Ba3Al2P4 (Pnma) by r2SCAN+rVV10 -> rms displacement along one axis at 0 K (Ba) 0.041 Å, rms displacement along one axis at 0 K (Al) 0.052 Å, rms displacement along one axis at 0 K (P) 0.053 Å